monoclinic PbBiO(AsO4) [C2/m]; GW (G₀W₀@r²SCAN); theoretical smallest valence-to-conduction band separation at the same k-point: 4.36 eV; quasiparticle renormalization factor Z at the VBM: 0.77; QP renormalization factor Z_CBM: 0.83; theoretical E_g^SOC: 4.11 eV; theoretical SOC-corrected minimum direct gap: 4.14 eV
monoclinic TlGaF4 [C2/c]; HSE06; theoretical smallest valence-to-conduction band separation at the same k-point: 5.33 eV; theoretical E_g^SOC: 5.22 eV; theoretical SOC-corrected minimum direct gap: 5.22 eV
monoclinic Fe3Ge2O8 [P21/c]; HSE06; theoretical smallest valence-to-conduction band separation at the same k-point: 1.91 eV
cubic Ba2AlPaO6 [Fm-3m]; HSE06; theoretical smallest valence-to-conduction band separation at the same k-point: 5.15 eV; theoretical E_g^SOC: 4.97 eV; theoretical SOC-corrected minimum direct gap: 5.00 eV
monoclinic NiSnF6 [C2/m]; HSE06; theoretical smallest valence-to-conduction band separation at the same k-point: 5.40 eV; theoretical E_g^SOC: 5.35 eV
tetragonal Mn2HfGe4O12 [P4/nbm]; HSE06; theoretical smallest valence-to-conduction band separation at the same k-point: 3.34 eV; theoretical E_g^SOC: 3.34 eV
KYGeS3 [P21/m]; HSE06; theoretical smallest valence-to-conduction band separation at the same k-point: 1.84 eV; theoretical E_g^SOC: 1.72 eV
rhombohedral CaEu2V2O8 [R-3m]; HSE06; theoretical smallest valence-to-conduction band separation at the same k-point: 1.66 eV
trigonal Li2SrTiO4 [P3121]; HSE06; theoretical smallest valence-to-conduction band separation at the same k-point: 6.12 eV; theoretical E_g^SOC: 5.92 eV
tetragonal Eu2GeMoO8 [I-4]; HSE06; theoretical smallest valence-to-conduction band separation at the same k-point: 3.10 eV
Ag2CdSiTeS3 [Cm]; GW (G₀W₀@r²SCAN); theoretical smallest valence-to-conduction band separation at the same k-point: 1.86 eV; quasiparticle renormalization factor Z at the VBM: 0.77; QP renormalization factor Z_CBM: 0.80; theoretical E_g^SOC: 1.66 eV; theoretical SOC-corrected minimum direct gap: 1.83 eV
monoclinic TlUSe2Cl [P21/m]; r²SCAN+rVV10; theoretical smallest valence-to-conduction band separation at the same k-point: 0.73 eV